Simulation summary

When an In atom (with a share of the trapped electrons; neighbours O at 2.16, 2.19, 2.35 and 2.44 Å; nearest metal In at 2.97 Å; 4.5 Å from the defect) at interstitial H (charge -1; as a hydroxyl; nearest metals Zn at 2.5 Å, In at 2.7 Å, Zn at 2.7 Å, Ga at 3.0 Å and Zn at 3.2 Å) in low-density a-InGaZnO<sub>4</sub> (ρ = 5.24 g/cm³) is calculated with r²SCAN ΔSCF (remark: not checked against measurements; a learned potential made the glass; metals trap two of the electrons, and in HSE06 such forms are almost never as stable as charge +1; includes a lasting rearrangement of the glass; without the cell's charged background, about 0.2 eV higher per unit of positive charge), the In 3d XPS binding energy shift vs. the mean over In atoms in the defect-free film is -0.60 eV.

We ran LAK ΔSCF on r²SCAN geometries on an In atom (with a share of the trapped electrons; neighbours O at 2.16, 2.19, 2.30, 2.56 and 2.57 Å; nearest metal Zn at 2.77 Å; 2.01 Å from the defect) at an O vacancy (charge 0; the missing O was bonded to 2 In and 2 Zn; nearest metals Zn at 1.7 Å, In at 2.0 Å, In at 2.1 Å, Zn at 2.4 Å and In at 3.2 Å) in amorphous multicomponent oxide with In, Ga and Zn cations in a mole ratio of 1:1:2 (remark: not checked against measurements; a learned potential made the glass) and found that its In 3d XPS binding energy shift vs. the mean over In atoms in the defect-free film is -0.16 eV.

We ran PBEsol ΔSCF on r²SCAN geometries on the N–F complex (N<sub>O</sub>–F<sub>O</sub>) in cubic indium sesquioxide (charge 0, atom: In with 4 O at 2.11 to 2.26 Å, 1 N at 2.12 Å and 1 F at 2.53 Å, 2.1 Å from the defect) (remark: such values missed their lab check, which had only other elements) and found that its ΔE<sub>B</sub>(In 3d) relative to the same site in the perfect lattice is -0.11 eV and its In 3d XPS chemical shift vs. the mean of all indium sites in the defect-free crystal is -0.10 eV.

When an In atom (with a share of the trapped electrons; neighbours O at 2.09, 2.13, 2.22 and 2.39 Å; nearest metal Zn at 2.88 Å; 4.98 Å from the defect) at interstitial H (charge -1; as a hydroxyl; nearest metals Zn at 2.2 Å, Zn at 2.4 Å, In at 2.6 Å, In at 2.6 Å and In at 2.7 Å) in amorphous In-Zn oxide (In:Zn = 1:1) is calculated with HSE06 ΔSCF on r²SCAN geometries (remark: not checked against measurements; a learned potential made the glass; metals trap two of the electrons, and in HSE06 such forms are almost never as stable as charge +1; includes a lasting rearrangement of the glass; without the cell's charged background, about 0.2 eV higher per unit of positive charge), the In 3d XPS binding energy shift vs. the mean over In atoms in the defect-free film is -0.29 eV.

We ran HSE06 ΔSCF on r²SCAN geometries on an In atom (with a share of the trapped electrons; neighbours O at 2.11, 2.12, 2.23 and 2.63 Å; nearest metal In at 2.86 Å; 2.5 Å from the defect) at an O vacancy holding one H (charge -1; as H on metal; the missing O was bonded to 2 In and 1 Zn; nearest metals In at 2.0 Å, Zn at 2.3 Å, In at 2.5 Å, Ga at 2.8 Å and Ga at 3.4 Å) in amorphous In-Ga-Zn oxide (In:Ga:Zn = 3:2:1) (remark: not checked against measurements; a learned potential made the glass; it may ionize in a larger cell; metals trap two of the electrons, and in HSE06 such forms are almost never as stable as charge +1; without the cell's charged background, about 0.2 eV higher per unit of positive charge) and found that its In 3d XPS binding energy shift vs. the mean over In atoms in the defect-free film is -0.70 eV.

We ran LAK ΔSCF on r²SCAN geometries on an In atom (neighbours O at 2.02, 2.14, 2.19, 2.26 and 2.29 Å; H at 1.94 Å; nearest metal In at 3.07 Å; 1.94 Å from the defect) at an O vacancy holding two H (charge +2; as one H on metal and a hydroxyl; the missing O was bonded to 3 In and 1 Zn; nearest metals In at 2.0 Å, Zn at 2.1 Å, In at 2.3 Å, In at 2.7 Å and Ga at 3.1 Å) in amorphous multicomponent oxide with In, Ga and Zn cations in a mole ratio of 4:2:3 (remark: not checked against measurements; a learned potential made the glass; without the cell's charged background, about 0.2 eV higher per unit of positive charge) and found that its In 3d XPS binding energy shift vs. the mean over In atoms in the defect-free film is -0.16 eV.

We ran r²SCAN ΔSCF on an In atom (with a share of the trapped electrons; neighbours O at 2.16, 2.17, 2.21 and 2.25 Å; nearest metal Zn at 2.62 Å; 2.85 Å from the defect) at interstitial H (charge -1; as a hydroxyl; nearest metals Zn at 2.4 Å, Zn at 2.4 Å, Zn at 2.6 Å, In at 2.9 Å and In at 3.0 Å) in amorphous multicomponent oxide with In, Ga and Zn cations in a mole ratio of 2:1:2 (remark: not checked against measurements; a learned potential made the glass; it may ionize in a larger cell; metals trap two of the electrons, and in HSE06 such forms are almost never as stable as charge +1; includes a lasting rearrangement of the glass; without the cell's charged background, about 0.2 eV higher per unit of positive charge) and found that its In 3d XPS binding energy shift vs. the mean over In atoms in the defect-free film is -0.76 eV.

When a metal with a share of the trapped electrons at interstitial H (charge -1; with two electrons trapped on metals) in amorphous In-Zn oxide (In:Zn = 1:3) is calculated with HSE06 ΔSCF on r²SCAN geometries (remark: not checked against measurements; a learned potential made the glass; without the cell's charged background, about 0.2 eV higher per unit of positive charge; most sites may ionize in a larger cell; some sites include a lasting rearrangement of the glass; most sites are probably less stable than at charge +1), the mean In 3d core-level binding-energy shift over 14 In sites (relative to the In mean in the defect-free film) is -0.56 eV, the In 3d BE shift vs. the defect-free film's In mean (lowest of 14 In sites) is -0.99 eV, the In 3d core-level shift (CLS) from the mean In 3d BE of the defect-free film, maximum across the 14 sites that are In is -0.23 eV, the average In 3d binding energy shift of the 4 In atoms coordinated by 3 O, with respect to the In average in the defect-free film is -0.70 eV, the average In 3d binding energy shift of the 8 In atoms coordinated by 4 O, with respect to the In average in the defect-free film is -0.52 eV and the mean Zn 2p core-level binding-energy shift over 9 Zn sites (relative to the Zn mean in the defect-free film) is -0.43 eV.

When an In atom (neighbours O at 2.08, 2.09, 2.09, 2.16 and 2.23 Å; nearest metal In at 3.14 Å) in amorphous multicomponent oxide with In, Ga and Zn cations in a mole ratio of 10:1:1 (defect-free quenched configuration #4) is calculated with LAK ΔSCF on r²SCAN geometries (remark: not checked against measurements; a learned potential made the glass), the In 3d XPS binding energy shift vs. the mean over In atoms in the defect-free film is -0.12 eV.

When a metal with a share of the trapped electrons at an O vacancy holding one H (charge -1; with two electrons trapped on metals) in amorphous In-Ga mixed oxide with a molar In-to-Ga ratio of 2:1 is calculated with HSE06 ΔSCF on r²SCAN geometries (remark: not checked against measurements; a learned potential made the glass; without the cell's charged background, about 0.2 eV higher per unit of positive charge; some sites may ionize in a larger cell; most sites are probably less stable than at charge +1), the mean In 3d core-level binding-energy shift over 5 In sites (relative to the In mean in the defect-free film) is -0.34 eV, the In 3d BE shift vs. the defect-free film's In mean (lowest of 5 In sites) is -0.71 eV and the In 3d core-level shift (CLS) from the mean In 3d BE of the defect-free film, maximum across the 5 sites that are In is -0.12 eV.

We ran LAK ΔSCF on r²SCAN geometries on an In atom (neighbours O at 2.06, 2.09, 2.12, 2.15 and 2.39 Å; nearest metal In at 3.29 Å; 2.2 Å from the defect) at an O vacancy (charge +2; the missing O was bonded to 2 In and 1 Ga; nearest metals In at 2.2 Å, In at 2.2 Å, Ga at 2.3 Å, Ga at 3.5 Å and Ga at 3.5 Å) in amorphous In-Ga mixed oxide with a molar In-to-Ga ratio of 1:1 (remark: not checked against measurements; a learned potential made the glass; without the cell's charged background, about 0.2 eV higher per unit of positive charge) and found that its In 3d XPS binding energy shift vs. the mean over In atoms in the defect-free film is 0.67 eV.

We ran HSE06 ΔSCF on r²SCAN geometries on the In–C complex (In<sub>Si</sub>–C<sub>Si</sub>) in elemental silicon-I (charge -1, atom: In with 1 C at 2.31 Å and 3 Si at 2.56 Å, part of the defect) (remark: such values missed their lab check, which had only other elements; one k-point can split like atoms by about 0.3 eV) and found that its In 3d binding energy minus that of indium substituting for silicon in charge state -1 is 0.37 eV.

We ran r²SCAN ΔSCF on an In atom (neighbours O at 2.12, 2.15, 2.16, 2.21 and 2.31 Å; H at 1.88 Å; nearest metal In at 3.02 Å; 1.88 Å from the defect) at an O vacancy holding two H (charge 0; as two H on metals; the missing O was bonded to 3 In and 1 Zn; nearest metals In at 1.9 Å, In at 2.5 Å, In at 2.5 Å, Zn at 2.6 Å and In at 3.6 Å) in amorphous multicomponent oxide with In, Ga and Zn cations in a mole ratio of 5:1:3 (remark: not checked against measurements; a learned potential made the glass) and found that its In 3d XPS binding energy shift vs. the mean over In atoms in the defect-free film is -0.57 eV.

When an In atom (with a share of the trapped electrons; neighbours O at 2.15, 2.15, 2.28, 2.40 and 2.59 Å; nearest metal In at 2.90 Å; 2.73 Å from the defect) at interstitial H (charge -1; as a hydroxyl; nearest metals In at 2.6 Å, In at 2.6 Å, In at 2.7 Å, Ga at 2.8 Å and In at 2.8 Å) in amorphous multicomponent oxide with In, Ga and Zn cations in a mole ratio of 2:2:1 is calculated with LAK ΔSCF on r²SCAN geometries (remark: not checked against measurements; a learned potential made the glass; it may ionize in a larger cell; metals trap two of the electrons, and in HSE06 such forms are almost never as stable as charge +1; without the cell's charged background, about 0.2 eV higher per unit of positive charge), the In 3d XPS binding energy shift vs. the mean over In atoms in the defect-free film is -0.94 eV.

We ran LAK ΔSCF on r²SCAN geometries on an In atom (with a share of the trapped electrons; neighbours O at 2.12, 2.12, 2.23, 2.33 and 2.64 Å; nearest metal In at 2.78 Å; 3.52 Å from the defect) at interstitial H (charge -1; as a hydroxyl; nearest metals Zn at 2.5 Å, Ga at 2.5 Å, Zn at 2.5 Å, In at 2.6 Å and In at 2.8 Å) in amorphous multicomponent oxide with In, Ga and Zn cations in a mole ratio of 3:1:1 (remark: not checked against measurements; a learned potential made the glass; it may ionize in a larger cell; metals trap two of the electrons, and in HSE06 such forms are almost never as stable as charge +1; includes a lasting rearrangement of the glass; without the cell's charged background, about 0.2 eV higher per unit of positive charge) and found that its In 3d XPS binding energy shift vs. the mean over In atoms in the defect-free film is -0.52 eV.

We ran r²SCAN ΔSCF on an In atom (with a share of the trapped electrons; neighbours O at 2.08, 2.13 and 2.14 Å; nearest metal In at 2.66 Å; 4.4 Å from the defect) at interstitial H (charge -1; as a hydroxyl; nearest metals Zn at 2.2 Å, Zn at 2.3 Å, In at 2.5 Å, Zn at 2.7 Å and Zn at 2.9 Å) in amorphous multicomponent oxide with In, Ga and Zn cations in a mole ratio of 1:1:4 (remark: not checked against measurements; a learned potential made the glass; metals trap two of the electrons, and in HSE06 such forms are almost never as stable as charge +1; includes a lasting rearrangement of the glass; without the cell's charged background, about 0.2 eV higher per unit of positive charge) and found that its In 3d XPS binding energy shift vs. the mean over In atoms in the defect-free film is -0.26 eV.

We ran r²SCAN ΔSCF on an In atom (with a share of the trapped electrons; neighbours O at 2.08, 2.09, 2.34 and 2.46 Å; nearest metal Ga at 2.62 Å; 2.65 Å from the defect) at interstitial H (charge -1; as a hydroxyl; nearest metals Zn at 2.4 Å, Zn at 2.5 Å, In at 2.6 Å, In at 2.6 Å and In at 2.7 Å) in amorphous In-Ga-Zn oxide (In:Ga:Zn = 2:1:3) (remark: not checked against measurements; a learned potential made the glass; metals trap two of the electrons, and in HSE06 such forms are almost never as stable as charge +1; includes a lasting rearrangement of the glass; without the cell's charged background, about 0.2 eV higher per unit of positive charge) and found that its In 3d XPS binding energy shift vs. the mean over In atoms in the defect-free film is 0.01 eV.

We ran HSE06 ΔSCF on r²SCAN geometries on an In atom (neighbours O at 2.17, 2.19, 2.22, 2.23, 2.23, 2.41 and 2.44 Å; nearest metal In at 3.26 Å; 2.81 Å from the defect) at interstitial H (charge +1; as a hydroxyl; nearest metals In at 2.7 Å, In at 2.8 Å, In at 2.8 Å, Ga at 3.0 Å and In at 3.2 Å) in amorphous In-Ga mixed oxide with a molar In-to-Ga ratio of 3:1 (remark: not checked against measurements; a learned potential made the glass; includes a lasting rearrangement of the glass; without the cell's charged background, about 0.2 eV higher per unit of positive charge) and found that its In 3d XPS binding energy shift vs. the mean over In atoms in the defect-free film is -0.06 eV.

When an In atom (with a share of the trapped electrons; neighbours O at 2.04, 2.06, 2.08 and 2.13 Å; nearest metal In at 3.02 Å; 2.73 Å from the defect) at an O vacancy (charge 0; the missing O was bonded to 3 In and 1 Zn; nearest metals In at 1.8 Å, Zn at 2.4 Å, In at 2.6 Å, In at 2.7 Å and In at 3.0 Å) in amorphous In-Zn oxide (In:Zn = 5:1) is calculated with LAK ΔSCF on r²SCAN geometries (remark: not checked against measurements; a learned potential made the glass; it may ionize in a larger cell), the In 3d XPS binding energy shift vs. the mean over In atoms in the defect-free film is 0.31 eV.

When an In atom (with a share of the trapped electrons; neighbours O at 2.09, 2.17, 2.18, 2.21 and 2.42 Å; nearest metal Ga at 2.80 Å; 2.01 Å from the defect) at an O vacancy (charge 0; the missing O was bonded to 2 In, 1 Ga and 1 Zn; nearest metals Ga at 1.7 Å, In at 2.0 Å, In at 2.2 Å, Zn at 2.2 Å and Zn at 3.1 Å) in amorphous In-Ga-Zn oxide (In:Ga:Zn = 2:1:1) is calculated with LAK ΔSCF on r²SCAN geometries (remark: not checked against measurements; a learned potential made the glass; it may ionize in a larger cell), the In 3d XPS binding energy shift vs. the mean over In atoms in the defect-free film is -0.63 eV.

We ran PBEsol ΔSCF on HSE06 geometries on an In atom (bonded to 4 O at 2.07 to 2.25 Å; 2.3 Å from the defect's centre; 5.9 Å into the amorphous InGaZnO4 from the interface) at an O vacancy (charge +2; 6.4 Å into the amorphous InGaZnO4 from the interface) in a stack of Al<sub>2</sub>O<sub>3</sub> on InGaZnO<sub>4</sub> (both amorphous) (remark: atoms' shifts narrowly missed their lab check; one small model of the interface; includes a wider rearrangement of the stack; atoms move off their sites; the defect has rebonded away from its first site) and found that its change in the same atom's In 3d binding energy on introducing the defect is 0.75 eV, its initial-state term of ΔE<sub>B</sub>(In 3d) relative to the same atom in the defect-free model is 0.82 eV and its In 3d ΔBE, final-state part (with defect minus without, same atom) is -0.07 eV.

When an In atom (bonded to 5 O at 2.06 to 2.33 Å; 2.2 Å from the defect's centre; 1.1 Å into the amorphous In3GaZn2O8 from the interface) at an O vacancy with added 2 H (charge +4; 0.3 Å into the amorphous In3GaZn2O8 from the interface) in a stack of Al<sub>2</sub>O<sub>3</sub> on In<sub>3</sub>GaZn<sub>2</sub>O<sub>8</sub> (both amorphous) is calculated with r²SCAN ΔSCF on HSE06 geometries (remark: atoms' shifts narrowly missed their lab check; one small model of the interface; includes a wider rearrangement of the stack; the passivant doesn't stay bonded at the defect; a lower structure may be missing), the change in the same atom's In 3d binding energy on introducing the defect is 0.44 eV.

When an In atom (neighbours O at 2.06, 2.07, 2.10, 2.18, 2.29 and 2.54 Å; nearest metal Zn at 3.07 Å) in amorphous In-Ga-Zn oxide (In:Ga:Zn = 4:1:1) (defect-free, quenched sample 1) is calculated with HSE06 ΔSCF on r²SCAN geometries (remark: not checked against measurements; a learned potential made the glass), the In 3d XPS binding energy shift vs. the mean over In atoms in the defect-free film is -0.08 eV.

We ran LAK ΔSCF on r²SCAN geometries on an In atom (with a share of the trapped electrons; neighbours O at 2.16, 2.19, 2.48 and 2.56 Å; nearest metal Ga at 2.61 Å; 1.82 Å from the defect) at an O vacancy holding one H (charge -1; as H on metal; the missing O was bonded to 3 Ga; nearest metals Ga at 1.6 Å, In at 1.8 Å, Ga at 2.1 Å, Ga at 3.1 Å and Ga at 3.4 Å) in amorphous In-Ga mixed oxide with a molar In-to-Ga ratio of 1:5 (remark: not checked against measurements; a learned potential made the glass; metals trap two of the electrons, and in HSE06 such forms are almost never as stable as charge +1; without the cell's charged background, about 0.2 eV higher per unit of positive charge) and found that its In 3d XPS binding energy shift vs. the mean over In atoms in the defect-free film is -0.59 eV.